DFT results

MACE-MPA-0 (machine-learned potential) predicts that V2RhGa (P4/mmm) (remark: doubtful: the cell is unstable against strain in DFT) has a polycrystalline shear modulus in the Voigt-Reuss-Hill approximation of 37.37 GPa, an isotropic Young's modulus in the Voigt–Reuss–Hill (VRH) scheme of 104.2 GPa, an elastic constant C11 of 175.4 GPa, an elastic constant C12 of 173.2 GPa, an elastic constant C13 of 136.9 GPa and an elastic constant C33 of 240.5 GPa.
SevenNet-l3i5 (machine-learned potential) predicts that GaAl5SbAs5 (P3m1) has a polycrystalline shear modulus in the Voigt-Reuss-Hill approximation of 28.31 GPa, an isotropic Young's modulus in the Voigt–Reuss–Hill (VRH) scheme of 73.28 GPa, an elastic constant C11 of 98.58 GPa, an elastic constant C12 of 41.27 GPa, an elastic constant C13 of 36.13 GPa and an elastic constant C33 of 110.7 GPa.
PBEsol gives InGaS2Te (Cc) a polycrystalline shear modulus in the Voigt-Reuss-Hill approximation of 12.24 GPa, an isotropic Young's modulus in the Voigt–Reuss–Hill (VRH) scheme of 30.88 GPa, a highest phonon frequency at q = 0 for the cell used in the calculation of 372.5 cm⁻¹, an E_mix (ref. Ga2S2Te and In2S2Te, both Cc) of 9.680 meV/atom, a ν_VRH of 0.261 and a polycrystalline longitudinal elastic wave velocity v_l of 2.898 km/s.
PET-OMAD-S (machine-learned potential) predicts that InGaS2 (I4/mcm) has a polycrystalline shear modulus in the Voigt-Reuss-Hill approximation of 25.15 GPa, an isotropic Young's modulus in the Voigt–Reuss–Hill (VRH) scheme of 61.44 GPa, an elastic constant C11 of 69.61 GPa, an elastic constant C12 of 25.51 GPa, an elastic constant C13 of 7.81 GPa and an elastic constant C33 of 111.3 GPa.
PBEsol predicts that GaAlNP (P3m1) has a polycrystalline shear modulus in the Voigt-Reuss-Hill approximation of 58.97 GPa, an isotropic Young's modulus in the Voigt–Reuss–Hill (VRH) scheme of 151.0 GPa, an elastic constant C11 of 187.1 GPa, an elastic constant C12 of 71.07 GPa, an elastic constant C13 of 68.98 GPa and an elastic constant C33 of 244.9 GPa.
SevenNet-l3i5 (machine-learned potential) predicts that Pb5S3Se2 (R-3m) has a polycrystalline shear modulus in the Voigt-Reuss-Hill approximation of 23.34 GPa, an isotropic Young's modulus in the Voigt–Reuss–Hill (VRH) scheme of 60.54 GPa, an elastic constant C11 of 78.88 GPa, an elastic constant C12 of 30.16 GPa, an elastic constant C13 of 39.87 GPa and an elastic constant C33 of 69.61 GPa.
PET-OMAD-S (machine-learned potential) gives MoGaSb (I4mm) a polycrystalline shear modulus in the Voigt-Reuss-Hill approximation of 107.1 GPa, an isotropic Young's modulus in the Voigt–Reuss–Hill (VRH) scheme of 258.7 GPa, an elastic constant C11 of 254.5 GPa, an elastic constant C12 of 98.66 GPa, an elastic constant C13 of 80.59 GPa and an elastic constant C33 of 301.5 GPa.
PBEsol predicts that SrHSI (P6_3mc) has a polycrystalline shear modulus in the Voigt-Reuss-Hill approximation of 7.31 GPa, an isotropic Young's modulus in the Voigt–Reuss–Hill (VRH) scheme of 19.70 GPa, an elastic constant C11 of 31.86 GPa, an elastic constant C12 of 21.74 GPa and an elastic constant C13 of 16.20 GPa.
PET-OMat-S (machine-learned potential) predicts that Gd3PdRh5In3 (Imm2) (remark: doubtful: the cell is unstable against strain in DFT) has a polycrystalline shear modulus in the Voigt-Reuss-Hill approximation of 30.78 GPa, an isotropic Young's modulus in the Voigt–Reuss–Hill (VRH) scheme of 84.92 GPa, a ν_VRH of 0.379, a polycrystalline longitudinal elastic wave velocity v_l of 3.884 km/s, a v_t (polycrystal) of 1.712 km/s and a θ_D^el of 215.9 K.
SevenNet-0 (machine-learned potential) predicts that Fe2Al3Ga (C2) has a polycrystalline shear modulus in the Voigt-Reuss-Hill approximation of 25.63 GPa, an isotropic Young's modulus in the Voigt–Reuss–Hill (VRH) scheme of 71.90 GPa, a highest phonon frequency at q = 0 for the cell used in the calculation of 393.5 cm⁻¹, an E_mix (ref. FeAl2 and FeGa2, both Fddd) of -10.89 meV/atom, a ν_VRH of 0.403 and a polycrystalline longitudinal elastic wave velocity v_l of 5.296 km/s.
PET-OMat-S (machine-learned potential) predicts that Ba2LaS3 (P-3m1) has a polycrystalline shear modulus in the Voigt-Reuss-Hill approximation of 28.92 GPa, an isotropic Young's modulus in the Voigt–Reuss–Hill (VRH) scheme of 73.21 GPa, an elastic constant C11 of 88.33 GPa, an elastic constant C12 of 27.14 GPa, an elastic constant C13 of 39.26 GPa and an elastic constant C33 of 80.84 GPa.
PET-MAD-S 1.6 (machine-learned potential) gives HfAu4Al (Cmmm) a polycrystalline shear modulus in the Voigt-Reuss-Hill approximation of 33.52 GPa, an isotropic Young's modulus in the Voigt–Reuss–Hill (VRH) scheme of 93.06 GPa, a ν_VRH of 0.388, a polycrystalline longitudinal elastic wave velocity v_l of 3.419 km/s, a v_t (polycrystal) of 1.461 km/s and a θ_D^el of 189.3 K.